Compound, System, Functional, Remark, L-valley energy relative to the conduction band minimum in the undoped host [eV], Doping-induced change in the conduction valley offset E_L − E_c [eV]
GaAs (F-43m) with Ge on 6.25% of the As sites (1.4×10²¹ cm⁻³), "periodic array of neutral dopants, at the undoped r2SCAN lattice, no spin-orbit coupling", LAK on r²SCAN geometries, not checked against measurements, 0.276, -0.034
F-43m GaAs with [Te_As] = 1.4×10²¹ cm⁻³ (6.25% of As sites), "without spin-orbit coupling, periodic arrangement of neutral dopant atoms, undoped bulk r2SCAN cell dimensions", HSE06 on r²SCAN geometries, not checked against measurements, 0.414, -0.030